Calculated properties

GGA-PBEsol gives a neutral Cl vacancy in a sheet of CdCl2 (36-atom cell) (remark: doubtful) an EA of 4.9 eV.
r²SCAN+rVV10 gives a sheet of Sn5ZnO6 (Pmm2) (1 layer) (remark: doubtful) an EA of 2.5 eV.
r²SCAN gives a rock-salt CsI(001) slab (thickness t = 3.8 Å) an EA of 1.0 eV. Measurements on CsI (Pm-3m) find an electron affinity of 0.1 eV.
GGA-PBEsol gives a neutral vacancy on the O sublattice (site 3 of 3) in a sheet of H$_{2}$Al$_{2}$SO$_{3}$ (supercell size: 32 atoms) (remark: doubtful) an EA of 1.0 eV.
GGA-PBEsol predicts that a (010) slab of tin sulfide SnS (Pnma, orthorhombic) (thickness t = 6.0 Å) has an EA of 4.3 eV. Experimentally, SnS (Pnma) has an electron affinity of 3.65 eV (single crystal, 300 K, XPS and IPES).
r²SCAN+D3(BJ)-ATM gives a 2D slab of TiPBr (P3m1, trigonal) (3L) (remark: doubtful) an EA of 4.1 eV.
GGA-PBE gives the (11-20) surface of CuInSSe (R3m) (6.0 Å film) an EA of 4.5 eV.
DFT-LDA predicts that a (010) slab of potassium sodium aluminum arsenide K$_{2}$NaAlAs$_{2}$ (Ibam, orthorhombic) (thickness t = 22.7 Å) has an EA of 1.5 eV.
PBE+D3(BJ) gives a 2D slab of tetragonal SnO (5L) an EA of 4.0 eV. As measured, SnO (P4/nmm) has an electron affinity of 3.8 eV (printed film about 4 nm thick, UPS).
GGA-PBE gives the (010) surface of InGaAl2P4 (Cm) (3.9 Å film) an EA of 3.7 eV.
HSE06@PBE predicts that a (10$\bar{1}$1) slab of rubidium oxide Rb$_{2}$O (R$\bar{3}$m, rhombohedral) (thickness t = 18.2 Å) has an EA of 1.3 eV.
GGA-PBEsol predicts that substitutional As on the S site in a sheet of gallium sulfide GaS (substitution level 1/18) has an EA of 5.7 eV.
DFT-LDA gives a 2D slab of Bi$_{2}$PCl$_{2}$I (Pmn2$_{1}$, orthorhombic) (1L nanosheet) an EA of 4.2 eV.
optB86b-vdW predicts that a sheet of tetragonal BiOBr (P4/nmm) (3 layers) has an EA of 5.0 eV.
PBE0@PBE gives a (11$\bar{2}$0) slab of lithium niobium bismuth oxide Li$_{2}$NbBiO$_{6}$ (R$\bar{3}$, rhombohedral) (thickness t = 5.3 Å) an EA of 5.2 eV.
GGA-PBE gives a (0001)-oriented film of lithium niobium oxide LiNbO$_{3}$ (ca. 9 Å thick, outermost lithium exchanged for sodium) an EA of 0.7 eV.
GGA-PBEsol gives a GaAlNP(11$\bar{2}$0) slab (P3m1, trigonal) (thickness t = 3.5 Å) an EA of 3.3 eV.
HSE06@PBE gives a 2D slab of W$_{2}$S$_{3}$Se (Pm, monoclinic) (1L nanosheet) an EA of 3.4 eV.
r²SCAN+rVV10 predicts that a 2D slab of I-Cu$_{2}$WS$_{4}$ (2L) has an EA of 4.2 eV.
DFT-LDA gives the (111) surface of C (Fd-3m) (6.2 Å film, hydrogen-capped) an EA of 1.1 eV.
HSE predicts that a (110) slab of lead chloride PbCl$_{2}$ (Fm$\bar{3}$m, cubic) (thickness t = 4.9 Å) has an EA of 2.9 eV.
DFT-LDA gives a (11$\bar{2}$0) slab of gallium aluminum nitride GaAlN$_{2}$ (P3m1, trigonal) (thickness t = 7.9 Å) an EA of 4.0 eV.
GGA-PBEsol gives a Ga$_{2}$PAs(11$\bar{2}$0) slab (P3m1, trigonal) (thickness t = 7.8 Å) an EA of 3.9 eV.
DFT-LDA gives a (010) slab of zirconium titanium oxide ZrTiO$_{4}$ (Pc, monoclinic) (thickness t = 4.9 Å) an EA of 4.7 eV.
GGA-PBEsol predicts that a (100) slab of potassium aluminum fluoride KAlF$_{4}$ (I$\bar{4}$m2, tetragonal) (thickness t = 11.0 Å) has an EA of 2.5 eV.
PBE+D3 predicts that an In$_{3}$AlGaN$_{2}$As$_{3}$(010) slab (Cm, monoclinic) (thickness t = 7.8 Å) has an EA of 4.3 eV.
HSE06@PBE predicts that a 2D slab of Sb$_{2}$Se$_{3}$ (Pnma, orthorhombic) (2L) has an EA of 4.0 eV. When Sb2Se3 (Pnma) is measured, the electron affinity is 4.15 eV.
WC gives an α-Al$_{2}$O$_{3}$(0001) slab (thickness t = 6.5 Å) an EA of 2.0 eV. In experiments on Al2O3 (phase not stated), the electron affinity is 1.92 eV.
GGA-PBEsol predicts that a cristobalite-like GeSe$_{2}$(110) slab (I$\bar{4}$2d, tetragonal) (thickness t = 8.2 Å) has an EA of 4.6 eV.
DFT-LDA gives a SiO$_{2}$(100) slab (Pna2$_{1}$, orthorhombic) (thickness t = 10.2 Å) an EA of 4.9 eV. Experiment gives SiO2 (amorphous) an electron affinity of 0.9 eV (300 K, approximate).
WC predicts that the (100) surface of ZnO (P42/mnm) (11.1 Å film) has an EA of 4.8 eV. In the lab, ZnO (P63mc) shows an electron affinity of 4.5 eV.
r²SCAN+rVV10 predicts that a LiPbOI(010) slab (C2/m, monoclinic) (thickness t = 4.1 Å) has an EA of 2.0 eV.